When a surface N atom (bonded to 6 Ta; 2.7 Å below the surface's top heavy atom; one of 12 alike) of θ-TaN(0001), with a full layer of NH in the places of the next N is calculated with r2SCAN ΔSCF on r2SCAN+rVV10 geometries (remark: its lab check passed, but had no case like this; an idealized termination; the slab is probably too thin, so it may be 0.4 eV off), the core-level N 1s binding energy (from the Fermi level, calibrated to one measured line) is 397.08 eV, the core-level N 1s binding-energy shift (relative to the substrate's own line) is -0.82 eV, the initial-state part of the N 1s shift (relative to the substrate's own line) is -0.64 eV and the final-state (screening) part of the N 1s shift (relative to the substrate's own line) is -0.18 eV.

When an N atom (bonded to 4 Ti at 1.98 to 2.19 Å and 1 La at 2.50 Å; bonded to the added La; in the electrode's outer plane) at La on Ti's site (0.5 Å outside the electrode's outer plane) in a stack of TiN(001)/monoclinic HfO2(010)/TiN(001) capacitor with excess oxygen (3.7 atoms/nm²) is calculated with LAK ΔSCF on r2SCAN geometries (remark: atoms' shifts narrowly missed their lab check; one small model of the interface), the core-level N 1s binding energy (from the Fermi level, calibrated to one measured line) is 396.03 eV and the core-level N 1s binding-energy shift (relative to the mean line inside the electrode without the defect) is -1.06 eV.

When an N atom (bonded to 2 C and Al, and to Ru of the surface; one of 3 alike) of intact adsorbed Al(NMe2)3 on adsorbate-free Ru (0001) facet (coverage 0.99 × 10¹⁴ cm⁻²) is calculated with PBEsol ΔSCF on r2SCAN+rVV10 geometries (remark: its lab check passed, but had no case like this), the core-level N 1s binding energy (from the Fermi level, calibrated to one measured line) is 398.84 eV.

We ran PBEsol ΔSCF on r2SCAN+rVV10 geometries on an N atom (in NH; bonded to H, and to O and Si of the surface) of reacted NH (turned into H2NO (with OH from the slab, on Si)) on (0001) surface of α-quartz (SiO2) with 9.7 geminal silanol groups per nm² (coverage 0.70 × 10¹⁴ cm⁻²) (remark: its lab check passed, but had no case like this; other products may be lower) and found that its core-level N 1s binding energy (from the vacuum level of the adsorbate-free surface, calibrated to one measured line) is 405.77 eV.

We ran HSE06 ΔSCF on r2SCAN+rVV10 geometries on a surface N atom (bonded to 3 Si, and to Hf of the adsorbate; 1.7 Å below the adsorbate-free surface's top heavy atom; one of 6 alike) beside the adsorbed product of the step HfCl3* → HfCl2* + Cl* (earlier: HfCl4 dissociates at its bond to Cl) on beta-Si3N4 (0001) (clean surface) (coverage 0.67 × 10¹⁴ cm⁻²) (remark: its lab check passed, but had no case like this; the surface is metastable, as it has a lower form; the product may have lower forms) and found that its core-level N 1s binding energy (from the vacuum level of the adsorbate-free surface, calibrated to one measured line) is 403.04 eV and its core-level N 1s binding-energy shift (relative to the substrate's own line) is 0.38 eV.

When an N atom (in C8H25HfN4; bonded to 2 C and Hf, and to Hf of the surface) of reacted Hf(NMe2)4 (turned into C8H25HfN4 (with H from the slab, on Hf and O)) on hydroxylated monoclinic HfO2(001), with 7.6 bridging OH per nm² (coverage 0.95 per nm²) is calculated with HSE06 ΔSCF on r2SCAN+rVV10 geometries (remark: its lab check passed, but had no case like this; other products may be lower), the core-level N 1s binding energy (from the vacuum level of the adsorbate-free surface, calibrated to one measured line) is 402.99 eV.

When an N atom (bonded to C and N, and to W of the surface) of intact adsorbed 1,2,4-triazole on adsorbate-free W (110) facet (coverage 0.88 × 10¹⁴ cm⁻²) is calculated with PBEsol ΔSCF on r2SCAN+rVV10 geometries (remark: its lab check passed, but had no case like this), the core-level N 1s binding energy (from the Fermi level, calibrated to one measured line) is 398.92 eV.

We ran r2SCAN ΔSCF on r2SCAN+rVV10 geometries on a surface N atom (bonded to 2 H and Si, and to Si of the adsorbate; donating an H bond to N; level with the adsorbate-free surface's top heavy atom) beside intact adsorbed SiH2Cl2 on Si(100)-(2×1) with one NH2 and one H coadsorbed on each dimer in a non-alternating arrangement along the row (coverage 0.85 × 10¹⁴ cm⁻²) (remark: its lab check passed, but had no case like this; at best metastable, as a reacted form is lower) and found that its core-level N 1s binding energy (from the vacuum level of the adsorbate-free surface, calibrated to one measured line) is 403.18 eV.

When an N atom (bonded to 3 H, and to Al of the surface) of intact adsorbed NH3 on OH-terminated amorphous Al2O3 (7.2 OH nm⁻²) (coverage 0.90 × 10¹⁴ cm⁻²) is calculated with r2SCAN ΔSCF on r2SCAN+rVV10 geometries (remark: one small patch, and a learned potential made the glass; the surface is metastable, as it has a lower form), the core-level N 1s binding energy (from the vacuum level of the adsorbate-free surface, calibrated to one measured line) is 406.72 eV.

We ran HSE06 ΔSCF on r2SCAN+rVV10 geometries on a surface N atom (bonded to 3 Al, and to Si of the adsorbate; 0.2 Å above the adsorbate-free surface's top heavy atom) beside reacted SiMe3Cl (split into C3H9Si (on Al and N) and Cl (on Al)) on clean AlN(10-10) (coverage 1.08 × 10¹⁴ cm⁻²) (remark: its lab check passed, but had no case like this; other products may be lower) and found that its core-level N 1s binding energy (from the vacuum level of the adsorbate-free surface, calibrated to one measured line) is 402.07 eV and its core-level N 1s binding-energy shift (relative to the substrate's own line) is 0.95 eV.

When the mean line of the regular N atoms inside the electrode in a stack of orthorhombic Hf0.5Zr0.5O2 between TiN(111) electrodes is calculated with LAK ΔSCF on r2SCAN geometries (remark: one small model of the interface), the core-level N 1s binding energy (from the Fermi level, calibrated to one measured line) is 396.99 eV.

We ran PBEsol ΔSCF on r2SCAN geometries on an N atom (bonded to 6 Ti at 2.09 to 2.15 Å; 4.2 Å into the electrode from the electrode's outer plane) in a stack of m-ZrO2(010) with TiN(001) top and bottom electrodes (remark: atoms' shifts narrowly missed their lab check; one small model of the interface; the stack has a lower, rebuilt form; the stack's own moments are left out) and found that its core-level N 1s binding energy (from the Fermi level, calibrated to one measured line) is 397.24 eV, its core-level N 1s binding-energy shift (relative to the mean line inside the electrode) is -0.02 eV, its initial-state part of the N 1s shift (relative to the mean line inside the electrode) is -0.02 eV and its final-state (screening) part of the N 1s shift (relative to the mean line inside the electrode) is 0.00 eV.